At the r2SCAN on HSE06 geometries level, the Mn_Ti defect in tetragonal strontium titanium trioxide (space group I4/mcm, #140) (charge -1, spin 2, about C1 symmetry, nucleus: Ti with 6 O at 1.83 to 2.04 Å, 3.91 Å from the atom with the most spin) (remark: hardly checked against measurements for such a metal; some of the distortion may be the host's own; in a test radical the isotropic part was over 25% off the all-electron value) shows an isotropic ⁴⁷Ti hyperfine coupling a of -1.04 MHz and an axial ⁴⁷Ti hyperfine coupling b (A∥ = a + 2b) of -0.26 MHz.
According to HSE, the Li_i–Ti_Hf complex in monoclinic hafnium(IV) oxide (space group P21/c, #14) (charge -1, spin 1, about C1 symmetry, nucleus: Ti with 7 O at 2.09 to 2.38 Å and 1 Li at 2.31 Å, part of the defect and with the most spin) (remark: transition-metal guests' couplings missed their lab check; much of the isotropic part may be the PAW potential's error; the orbital term is left out, and may be large) has an isotropic ⁴⁷Ti hyperfine coupling a of 39.2 MHz.
At the PBEsol on HSE06 geometries level, the Ti_Si–Cl_C complex in 4H-carborundum (space group P63mc, #186) (4H polytype, charge -1, spin 1, on the quasi-cubic site of C and the quasi-cubic site of Si, about Cs symmetry, nucleus: Ti with 4 C at 2.05 to 2.47 Å and 1 Cl at 2.37 Å, part of the defect and with the most spin) (remark: transition-metal guests' couplings missed their lab check; much of the isotropic part may be the PAW potential's error; the orbital term is left out, and may be large) shows an isotropic ⁴⁷Ti hyperfine coupling a of 18.3 MHz.
According to r2SCAN on HSE06 geometries, the V_O–Ga_Ti complex in rutile (titanium(IV) oxide) (charge +2, spin 1/2, about C1 symmetry, nucleus: Ti with 6 O at 1.87 to 2.14 Å, 2.14 Å from the atom with the most spin) (remark: in a test radical the isotropic part was over 25% off the all-electron value) has an isotropic ⁴⁷Ti hyperfine coupling a of 4.17 MHz and an axial ⁴⁷Ti hyperfine coupling b (A∥ = a + 2b) of -0.21 MHz.
According to PBEsol on HSE06 geometries, the V_Ga–Ti_Ga complex in beta-gallium sesquioxide (charge +1, spin 1/2, on the Ga site with 4 O at a mean 1.84 Å and the Ga site with 4 O at a mean 1.84 Å, about C2 symmetry, nucleus: Ti with 6 O at 1.86 to 2.05 Å, part of the defect, 3.67 Å from the atom with the most spin) (remark: transition-metal guests' couplings missed their lab check; the ground state is unsure; may be spin-contaminated) has an isotropic ⁴⁷Ti hyperfine coupling a of -2.92 MHz and an axial ⁴⁷Ti hyperfine coupling b (A∥ = a + 2b) of 0.18 MHz.
According to r2SCAN on HSE06 geometries, the Ti_Mg–Li_Mg complex in magnesium monoxide (charge 0, spin 1/2, about Cs symmetry, nucleus: Ti with 6 O at 1.97 to 2.13 Å, part of the defect and with the most spin) (remark: transition-metal guests' couplings missed their lab check; much of the isotropic part may be the PAW potential's error; the orbital term is left out, and may be large; in a test radical the isotropic part was over 25% off the all-electron value) has an isotropic ⁴⁷Ti hyperfine coupling a of 27.3 MHz.
At the DD-PBE0 on HSE06 geometries level, the Ti_Al–Ga_Al complex in aluminium nitride (charge 0, spin 1/2, about C1 symmetry, nucleus: Ti with 4 N at 1.96 to 2.05 Å, part of the defect and with the most spin) (remark: transition-metal guests' couplings missed their lab check; much of the isotropic part may be the PAW potential's error; the orbital term is left out, and may be large) shows an isotropic ⁴⁷Ti hyperfine coupling a of 35.8 MHz.
According to HSE, C on O's site next to Ti on Zr's site in monoclinic ZrO2 (space group P21/c) (charge -1, spin 1/2, on the O site with 4 Zr at a mean 2.21 Å, about C1 symmetry, nucleus: Ti with 6 O at 1.91 to 2.42 Å and 1 C at 1.99 Å, part of the defect, 1.99 Å from the atom with the most spin) (remark: transition-metal guests' couplings missed their lab check; this charge is never the stable one; much of the isotropic part may be the PAW potential's error; the orbital term is left out, and may be large) has an isotropic ⁴⁷Ti hyperfine coupling a of 1.67 MHz.